Formula	Symmetry	Method	Remark	Result
MoB	I4_1/amd, no. 141	rev-vdW-DF2	not checked against measurements	harmonic enthalpy of formation at 298 K -0.517 eV/atom
β-ZrSi	Cmcm, no. 63	optB88-vdW//rev-vdW-DF2	-	harmonic enthalpy of formation at 298 K -0.866 eV/atom
beta-PdCl2	-	rev-vdW-DF2	not checked against measurements; counts from a falsely ferromagnetic state of an element; has imaginary modes	harmonic enthalpy of formation at 298 K (from solid Pd and Cl2 gas at 1 bar) -0.597 eV/atom
TiBr3	R-3	optB88-vdW//rev-vdW-DF2	not checked against measurements; has imaginary modes; open d shells are described poorly without a U	harmonic enthalpy of formation at 298 K (from solid Ti and Br2 gas at 1 bar) -1.542 eV/atom
MoF6	Pnma	optB88-vdW//rev-vdW-DF2	not checked against measurements; has imaginary modes	harmonic enthalpy of formation at 298 K (from solid Mo and F2 gas at 1 bar) -2.630 eV/atom
orthorhombic Ta3N5	-	optB88-vdW//rev-vdW-DF2	not checked against measurements	harmonic enthalpy of formation at 298 K (from solid Ta and N2 gas at 1 bar) -1.231 eV/atom
triclinic WO3	-	r2SCAN+rVV10//rev-vdW-DF2	not checked against measurements; has imaginary modes	harmonic enthalpy of formation at 298 K (from solid W and O2 gas at 1 bar) -2.317 eV/atom
RuZn3	I4/mmm	r2SCAN+rVV10//rev-vdW-DF2	not checked against measurements	harmonic enthalpy of formation at 298 K -0.176 eV/atom
HfI3	P6_3/mcm, no. 193	RPBE//rev-vdW-DF2	not checked against measurements; has imaginary modes	harmonic enthalpy of formation at 298 K (from solid Hf and I2 gas at 1 bar) -0.847 eV/atom
Hf3P2	Pnma, no. 62	rev-vdW-DF2	not checked against measurements	harmonic enthalpy of formation at 298 K (from solid Hf and black phosphorus) -1.176 eV/atom
MoOCl4	P-1, no. 2	optB88-vdW//rev-vdW-DF2	not checked against measurements; has imaginary modes	harmonic enthalpy of formation at 298 K (from solid Mo and O2 gas at 1 bar and Cl2 gas at 1 bar) -1.296 eV/atom
SiB3	Imma	RPBE//rev-vdW-DF2	not checked against measurements	harmonic enthalpy of formation at 298 K -0.041 eV/atom
epsilon-Ti2N	P4_2/mnm, no. 136	r2SCAN+rVV10//rev-vdW-DF2	not checked against measurements	harmonic enthalpy of formation at 298 K (from solid Ti and N2 gas at 1 bar) -1.516 eV/atom
α-MoSi2	I4/mmm	optB88-vdW//rev-vdW-DF2	-	harmonic enthalpy of formation at 298 K -0.330 eV/atom
Ti3P-type Nb3Si	-	optB88-vdW//rev-vdW-DF2	-	harmonic enthalpy of formation at 298 K -0.379 eV/atom
rutile PdO2	-	rev-vdW-DF2	not checked against measurements; counts from a falsely ferromagnetic state of an element; has imaginary modes; open d shells are described poorly without a U	harmonic enthalpy of formation at 298 K (from solid Pd and O2 gas at 1 bar) -0.417 eV/atom
ScBr3	R-3, no. 148	RPBE//rev-vdW-DF2	not checked against measurements; has imaginary modes	harmonic enthalpy of formation at 298 K (from solid Sc and Br2 gas at 1 bar) -1.699 eV/atom
Ru2B3	P63/mmc	optB88-vdW//rev-vdW-DF2	not checked against measurements	harmonic enthalpy of formation at 298 K -0.302 eV/atom
gamma-Nb4N3	I4/mmm	RPBE//rev-vdW-DF2	not checked against measurements	harmonic enthalpy of formation at 298 K (from solid Nb and N2 gas at 1 bar) -0.838 eV/atom
hexagonal TaB2	-	rev-vdW-DF2	not checked against measurements	harmonic enthalpy of formation at 298 K -0.662 eV/atom
HfB12	Fm-3m, no. 225	rev-vdW-DF2	not checked against measurements	harmonic enthalpy of formation at 298 K -0.201 eV/atom
PdF2	Pbca	r2SCAN+rVV10//rev-vdW-DF2	not checked against measurements; counts from a falsely ferromagnetic state of an element; open d shells are described poorly without a U	harmonic enthalpy of formation at 298 K (from solid Pd and F2 gas at 1 bar) -1.436 eV/atom
MoO2Br2	Cc	r2SCAN+rVV10//rev-vdW-DF2	not checked against measurements; has imaginary modes	harmonic enthalpy of formation at 298 K (from solid Mo and O2 gas at 1 bar and Br2 gas at 1 bar) -1.529 eV/atom
VF4	P2_1/c, no. 14	r2SCAN+rVV10//rev-vdW-DF2	not checked against measurements; has imaginary modes; open d shells are described poorly without a U	harmonic enthalpy of formation at 298 K (from solid V and F2 gas at 1 bar) -3.125 eV/atom
Mo5Al22	Fdd2, no. 43	rev-vdW-DF2	-	harmonic enthalpy of formation at 298 K -0.243 eV/atom
FeSi-type CoSi	-	optB88-vdW//rev-vdW-DF2	-	harmonic enthalpy of formation at 298 K -0.477 eV/atom
TiB	Pnma, no. 62	rev-vdW-DF2	not checked against measurements	harmonic enthalpy of formation at 298 K -0.864 eV/atom
BN	P-6m2, no. 187	optB88-vdW//rev-vdW-DF2	not checked against measurements	harmonic enthalpy of formation at 298 K (from α-boron and N2 gas at 1 bar) -1.347 eV/atom
NbZn16	Cmcm	r2SCAN+rVV10//rev-vdW-DF2	not checked against measurements	harmonic enthalpy of formation at 298 K -0.055 eV/atom
C36 NbZn2	P63/mmc	rev-vdW-DF2	not checked against measurements	harmonic enthalpy of formation at 298 K -0.158 eV/atom
beta-RuP4	P-1	optB88-vdW//rev-vdW-DF2	not checked against measurements	harmonic enthalpy of formation at 298 K (from solid Ru and black phosphorus) -0.442 eV/atom
Ta2Si	I4/mcm, no. 140	rev-vdW-DF2	-	harmonic enthalpy of formation at 298 K -0.519 eV/atom